At the the Bethe-Salpeter equation (on r2SCAN's bands, from HSE06's gap) level, Cs2MgScCl6 in P-6m2 (gap: HSE06) shows a photon energy of the first bright exciton (counted from HSE06's gap) of 1.11 eV.